We ran r2SCAN meta-GGA on gallium aluminum nitride (Ga2AlN3) (space group #44) (at 600 kelvin) and found that its 50% thermal conductivity accumulation frequency at 100 nm grain size is 143 1/cm and its 90% thermal conductivity accumulation frequency at 100 nm grain size is 288 1/cm.